DFT results

Sb2SeTe2, two-dimensional crystal
functional: LDA
remark: doubtful
VBM depth below vacuum: 5.57 eV

PbSeSnTe (P4/mmm, tetragonal), +1.5% (001) biaxial strain
functional: LDA
cell volume per atom: 29.9 Å^3/atom

MoSTe, two-dimensional crystal, keeping the HfSTe lattice
functional: HSE06
largest on-site spin moment: 2.137 Bohr magnetons

Ca3N4SrZn2 (Amm2, orthorhombic)
functional: r2SCAN
conduction-band effective mass: 1.27 m_e

epsilon-FeSi, uniaxially strained by -1.6% along [111]
functional: SevenNet-0 (machine-learned potential)
cell volume per atom: 10.9 Å^3/atom

In2PSb (P-4m2), +3.6% shear strain between [100] and [001]
functional: PET-OMat-S (machine-learned potential)
remark: without LO-TO splitting
highest phonon wavenumber at q = 0 (without LO–TO splitting): 265 cm⁻¹

NiPd (Pmmn, orthorhombic)
functional: r2SCAN
density of states N(E) averaged over approximately E_F ± 0.2 eV: 1.184 states/eV per atom
mean Fermi velocity ⟨v_F⟩: 2.792 10⁵ m/s
spin polarisation of the electronic states near the Fermi level: -79.30 %
largest on-site spin moment: 0.902 Bohr magnetons

C3Ge5 (P-43m, cubic)
functional: PBEsol
remark: doubtful
transverse wave speed c_T in a polycrystalline solid: 4.094 km s⁻¹
Debye temperature from elastic constants: 553.6 K

Ga3AlAs4 (Amm2), at 2 GPa
functional: PBE
cell volume per atom: 23.2 Å^3/atom

BaMnO7Se2 (Ama2, orthorhombic)
functional: PBE+U
largest on-site spin moment: 4.100 Bohr magnetons

Ge3SiO8 (C2), +2% biaxial strain in the (001) plane, other dimensions held
functional: LDA
conduction-band effective mass: 0.48 m_e

In2GaP3 (Cm), -1.5% biaxial strain in the (001) plane, other dimensions held
functional: PBEsol
calculated energy gap: 0.95 eV

GeSi2O6 (C2), +4.5% shear strain between [010] and [100]
functional: PET-OMat-S (machine-learned potential)
remark: without LO-TO splitting
highest phonon wavenumber at q = 0 (without LO–TO splitting): 1092 cm⁻¹

Cs2F3Rb (I4/mmm, tetragonal), +2.4% biaxial strain in (110), no Poisson relaxation
functional: PBE
remark: without LO-TO splitting
highest phonon wavenumber at q = 0 (without LO–TO splitting): 174 cm⁻¹

delta1-MoN
functional: PBEsol
formation enthalpy: -0.52 eV per atom
measured: MoN (phase not stated): formation enthalpy = -70 kJ/mol

AgCl6Cs2Y (Fm-3m, cubic), -2% (001) biaxial strain
functional: HSE06@PBE
calculated energy gap: 5.34 eV